Computed values

transition-state theory on r2SCAN+rVV10 gives a single Co adatom on Al(111) with Ge in a quarter of its top layer (remark: not checked against measurements; the adatom is metastable, as it's lower once it enters or rearranges the surface; functionals disagree on its spin; the added element's arrangement is assumed) a Γ_hop per path in the easiest direction at 25 °C of 4.3e+08 s⁻¹, a Γ_hop per path in the easiest direction at 100 °C of 2.9e+09 s⁻¹, a Γ_hop per path in the easiest direction at 250 °C of 2.6e+10 s⁻¹ and a Γ_hop per path in the easiest direction at 400 °C of 8.8e+10 s⁻¹.
transition-state theory on r2SCAN+rVV10 predicts that an isolated Mg adatom on the bare InP(110) surface (remark: this method missed its lab check on barriers; the adatom is metastable, as it's lower once it enters or rearranges the surface; the prefactor is assumed, and may be tenfold off) has a Γ_hop per path in the easiest direction at 25 °C of 1.1 s⁻¹, a Γ_hop per path in the easiest direction at 100 °C of 410 s⁻¹, a Γ_hop per path in the easiest direction at 250 °C of 350000 s⁻¹ and a Γ_hop per path in the easiest direction at 400 °C of 1.5e+07 s⁻¹.
transition-state theory on RPBE with r2SCAN+rVV10's prefactor gives isolated Au(ads) on biaxially strained Ir(111) (ε = −1.5%, compressive) (remark: not checked against measurements) a Γ_hop per path in the easiest direction at 25 °C of 9e+09 s⁻¹ and a Γ_hop per path in the easiest direction at 100 °C of 2.4e+10 s⁻¹.
transition-state theory on PBEsol with r2SCAN+rVV10's prefactor predicts that an adsorbed Sb monomer on the clean (0001) surface of beta-Si3N4 (remark: the same calculation in r2SCAN+rVV10 missed its lab check on barriers; the surface is metastable, as it has a lower form) has a Γ_hop per path in the easiest direction at 25 °C of 1.2e-14 s⁻¹, a Γ_hop per path in the easiest direction at 100 °C of 2.9e-09 s⁻¹, a Γ_hop per path in the easiest direction at 250 °C of 0.0039 s⁻¹ and a Γ_hop per path in the easiest direction at 400 °C of 9.5 s⁻¹.
transition-state theory on RPBE with r2SCAN+rVV10's prefactor predicts that a Fe adatom on W(110) (remark: the same calculation in r2SCAN+rVV10 missed its lab check on barriers) has a Γ_hop per path in the easiest direction at 25 °C of 5100 s⁻¹, a Γ_hop per path in the easiest direction at 100 °C of 260000 s⁻¹, a Γ_hop per path in the easiest direction at 250 °C of 2.3e+07 s⁻¹ and a Γ_hop per path in the easiest direction at 400 °C of 2.7e+08 s⁻¹.
transition-state theory on PBEsol predicts that one Mg adatom on Si(111):H (one H on each surface Si) (remark: the same calculation in r2SCAN+rVV10 missed its lab check on barriers; the prefactor is assumed, and may be tenfold off; only a scale, as the barrier is under 3 kT) has a Γ_hop per path in the easiest direction at 25 °C of 2.1e+12 s⁻¹, a Γ_hop per path in the easiest direction at 100 °C of 3.3e+12 s⁻¹, a Γ_hop per path in the easiest direction at 250 °C of 5.9e+12 s⁻¹ and a Γ_hop per path in the easiest direction at 400 °C of 8.7e+12 s⁻¹.
transition-state theory on RPBE with PBEsol's prefactor gives a single Ni adatom on Pd(111) (remark: the same calculation in r2SCAN+rVV10 missed its lab check on barriers; the slab's magnetism may be an artefact) a Γ_hop per path in the easiest direction at 25 °C of 1.6e+10 s⁻¹ and a Γ_hop per path in the easiest direction at 100 °C of 4.4e+10 s⁻¹.
transition-state theory on PBEsol with r2SCAN+rVV10's prefactor predicts that a lone W adatom on the Ga-alloyed Cu(111) surface, with Ga in 25% of top-layer sites (remark: not checked against measurements; functionals disagree on its spin; the added element's arrangement is assumed) has a Γ_hop per path in the easiest direction at 25 °C of 9.9e+08 s⁻¹, a Γ_hop per path in the easiest direction at 100 °C of 4.1e+09 s⁻¹, a Γ_hop per path in the easiest direction at 250 °C of 2.1e+10 s⁻¹ and a Γ_hop per path in the easiest direction at 400 °C of 5.1e+10 s⁻¹.
transition-state theory on r2SCAN+rVV10 gives a single Sb adatom on TiN(111), with a full layer of O in the places of the next N (remark: this method missed its lab check on barriers; an idealized termination) a Γ_hop per path in the easiest direction at 25 °C of 1.2e+07 s⁻¹, a Γ_hop per path in the easiest direction at 100 °C of 1.4e+08 s⁻¹, a Γ_hop per path in the easiest direction at 250 °C of 2.1e+09 s⁻¹ and a Γ_hop per path in the easiest direction at 400 °C of 9.9e+09 s⁻¹.
transition-state theory on PBEsol gives an isolated Ir adatom on Pt(111) under 1.5% biaxial tensile strain (remark: not checked against measurements; functionals disagree on its spin) a Γ_hop per path in the easiest direction at 25 °C of 6900 s⁻¹, a Γ_hop per path in the easiest direction at 100 °C of 390000 s⁻¹, a Γ_hop per path in the easiest direction at 250 °C of 3.8e+07 s⁻¹ and a Γ_hop per path in the easiest direction at 400 °C of 4.9e+08 s⁻¹.
transition-state theory on r2SCAN+rVV10 gives an isolated In atom on a single WSe2 layer (remark: this method missed its lab check on barriers) a Γ_hop per path in the easiest direction at 25 °C of 1.7e+10 s⁻¹ and a Γ_hop per path in the easiest direction at 100 °C of 3.9e+10 s⁻¹.
transition-state theory on r2SCAN+rVV10 gives a single Pt adatom on monolayer WS2 under 3% of biaxial tension (remark: this method missed its lab check on barriers) a Γ_hop per path in the easiest direction at 25 °C of 4.5 s⁻¹, a Γ_hop per path in the easiest direction at 100 °C of 1200 s⁻¹, a Γ_hop per path in the easiest direction at 250 °C of 700000 s⁻¹ and a Γ_hop per path in the easiest direction at 400 °C of 2.4e+07 s⁻¹.